WC run on AlZn4Cu3Y2 (space group P-4m2), Al-site Pb (Pb_Al), 1 in 4 (remark: doubtful: it includes the strain energy of another functional's geometry) finished: energy of substitution = 1.0 eV
GGA-PBEsol run on SnGe2SiSe8 (space group P2), Ga substituting for Ge (site 2 of 2), 1 in 8 finished: energy of substitution = 0.1 eV